Calculated properties

O₄SeTc (P2₁/m, no. 11); HSE06; calculated band gap 2.09 eV
ordered Cs₀.₅Rb₀.₅CuO (Immm, no. 71); r2SCAN; magnetic moment per atom 0.00 μB/atom
AlCs₂CuF₆ (Fm-3m, no. 225); r2SCAN; magnetic moment per atom 0.00 μB/atom
Al₂CoSc (Cmcm, no. 63); r2SCAN; calculated density 4.17 g/cm3; cohesive energy (E_coh) 4.49 eV/atom; density of states at the Fermi level 0.68 per eV per atom